trigonal ScGa₂Al₃N₆ (#156), neutral N vacancy (site 2 of 6), 36-atom supercell, referenced to the pure elements | DFT-r2SCAN | formation energy 4.52 eV
NiBi (Cmcm), (100) surface, 9.2 Å film | DFT-r2SCAN | surface energy 0.73 J/m2
orthorhombic YMoN₃ (#40) | PET-OMAD-S (machine-learned potential) | formation energy -1.01 eV/atom
β-Ga2Se3 (Cc), Ir substituting for Ga (site 1 of 2), 1 in 12 | DD-PBE0 | calculated widest gap near the Fermi level 0.950 eV | calculated gap between filled and empty levels 0.950 eV; vs measured: undoped Ga2Se3 (β, Cc): band gap = 1.98 eV (300 K, indirect, optical absorption)